Compound, Case, Functional, Remark, Result
amorphous 2:2:1 indium-gallium-zinc oxide, "O atom (of a hydroxyl; neighbours Ga at 1.91 Å (which has 5 O), Zn at 2.08 Å (5 O); H at 0.971 Å; 0.97 Å from the defect) at interstitial H (charge +1; as a hydroxyl; nearest metals Ga at 2.4 Å, Zn at 2.5 Å, Ga at 2.5 Å, Ga at 2.8 Å and In at 2.9 Å)", r2SCAN with half a core hole, such values missed their lab check; a learned potential made the glass; includes a lasting rearrangement of the glass, "O K-edge XANES onset shift (same atom, with defect minus without) 2.91 eV; O K-edge XAS centroid shift vs. the same atom in the defect-free structure 1.27 eV"
cleavage of the Ge–O bond by HBr in water for the Ge(OH)3-OGe(OH)3 cluster model of GeO2, "microsolvated by 3 additional H2O, c(preassociated etchant) = 1 mol/L, associative path", ωB97M-V/SMD//B3LYP-D4, this method missed its lab check; the change with temperature is unreliable, "Δ‡G at 80 °C (greatest increase from the reactants or any preceding local minimum) 47.1 kJ mol⁻¹; log₁₀(k_TST/s⁻¹) per bond (80 °C, [preassociated etchant] = 1 M) 5.9"